Ta₅W in Cmmm | r²SCAN | elastic constant (C11) 316 GPa | elastic constant (C12) 162 GPa | elastic constant (C13) 179 GPa | elastic constant (C22) 303 GPa | elastic constant (C23) 179 GPa | elastic constant (C33) 299 GPa
Ba3Ca3As4P2 in P-62m | r2SCAN+rVV10 | electron mass (in the ab plane) 1.9 m_e | electron mass (along c) 0.15 m_e
CaCdF₆Sn in P312 | r²SCAN | electron density of states mass 0.76 m_e | effective density of conduction states at 300 K 1.7e+19 per cm³ | distance to the next conduction band 2.41 eV | hole mass 1.8 m_e | hole density of states mass 2.6 m_e | effective density of valence states at 300 K 1.1e+20 per cm³
CNSnTi₃ in P-3m1 | r²SCAN | states at Fermi level with spin-orbit coupling 0.46 per eV per atom
F₇TcTl₂ in C2/c | r²SCAN | formation energy -2.23 eV/atom
B₄CaIr₆Y in Pmmm | r²SCAN | site moments (Y) 0.11 μB
CaO₆SbSr₂ in C2/m | r²SCAN | states at the Fermi level 0.65 per eV per atom
AuBr₂K in R-3m | r2SCAN shifted to the HSE06 gap + SOC | refractive index at 589 nm (across c) 1.60 | refractive index at 589 nm (along c) 1.85
B₂CNi₂Tb in I4/mmm | r²SCAN | electrons per atom (filled shells, C 2p) 3.3 | band centre from the Fermi level (filled shells, C 2p) -5.03 eV
Hf₂PdZr₂ in C2/m | r²SCAN | nearest neighbours (Hf–Pd) 2.86 Å | nearest neighbours (Zr–Pd) 2.91 Å
Hf2FeAl3 in P63/mmc | r²SCAN | plasma frequency 2.46 eV | rms Fermi velocity 2.69 ×10⁵ m/s | resistivity times mean free path 23.3 ×10⁻¹⁶ Ω m² | lowest plasma frequency 1.87 eV | highest plasma frequency 3.34 eV | resistivity times mean free path along best axis 12.9 ×10⁻¹⁶ Ω m²
KNiAl₂(PO₄)₃·2H₂O in C2/c | r2SCAN+U | formation energy -2.33 eV/atom